Formula; Space group; Functional; Volume per atom [Å³/atom]
intermetallic PdNiAg2; Pmmm; PBE; 15.4